Computed values

Compound, Case, Method, Remark, Result
amorphous HfO2 surface with an OH density of 6.7 nm⁻², "reaction [C4H9S]* + InMe3 → Me* + [C4H9S]InMe2 (InMe3 = trimethylindium) at a full inhibitor layer of butanethiol (bound by BuSH + OH* → C4H9S* + H2O; 3.3 per nm²), 1.19 nm² surface unit cell, gas-phase pressure of 10 Pa", transition-state theory on HSE06-D3(BJ)//r2SCAN+rVV10, "not checked against measurements; from a constrained structure, not a true saddle; one patch of a glass that a learned potential made; the products lie above the transition state; with estimated vibrations", "log k (base 10, k in s⁻¹) for the surface reaction from the adsorbed state at 250 °C 4.6"
α-cristobalite SiO2(101) slab terminated with chlorine at 4.9 atoms/nm², "reaction MoCl5 → MoCl4* + Cl* (opening one of the surface's Si-O bonds), 1.63 nm² surface unit cell, gas-phase pressure of 10 Pa", transition-state theory on optB88-vdW//r2SCAN+rVV10, r2SCAN+rVV10 missed its lab check on sticking probabilities; a lower path may exist; with estimated vibrations, "log k (base 10, k in s⁻¹) for the surface reaction from the adsorbed state at 250 °C -19.1"
bare TiN(100), "reaction NiCp2 → C10H9Ni* + H* (by C-H scission, with the H going to the surface's N; NiCp2 = bis(cyclopentadienyl)nickel), 1.16 nm² cell", optB88-vdW//r2SCAN+rVV10, r2SCAN+rVV10 missed its lab check on barriers; a higher saddle may lie on the way; a lower path may exist, saddle-point energy relative to the isolated reactants -0.56 eV
clean Ru(0001) surface, "reaction [C5H14NSi]* + TiBr4 → Br* + [C5H14NSi]TiBr3* at a full inhibitor layer of (dimethylamino)trimethylsilane (bound by SiMe3(NMe2) → SiC5H14N* + ½ H2; 1.9 per nm²), slab cell with a surface area of 1.57 nm²", rev-vdW-DF2//r2SCAN+rVV10, "not checked against measurements; from a constrained structure, not a true saddle; the top may be a constrained point on the way into the layer", saddle-point energy relative to the isolated reactants -0.54 eV
clean W(110) surface, "reaction C8H20NSi* + H2 → SiMe2(nBu)(NMe2) + H* at a full inhibitor layer of butyl(dimethylamino)dimethylsilane (bound by SiMe2(nBu)(NMe2) → SiC8H20N* + ½ H2; 2.0 per nm²), slab cell with a surface area of 1.48 nm²", rev-vdW-DF2//r2SCAN+rVV10, r2SCAN+rVV10 missed its lab check on layers' densities and losses, "reaction energy to the adsorbed products, relative to the separated reactants -0.33 eV; overall reaction energy, separated reactants to separated products 0.37 eV; energy required to desorb the gaseous product 0.70 eV"
clean Cu(111) surface, "reaction Ru(PhEt)(Et-chd) → Ru(PhEt)* + Et-chd* (Ru(PhEt)(Et-chd) = (1-ethyl-1,4-cyclohexadiene)(ethylbenzene)ruthenium), slab cell with a surface area of 1.48 nm²", optB88-vdW//r2SCAN+rVV10, not checked against measurements, "reaction energy to the adsorbed products, relative to the separated reactants -1.74 eV"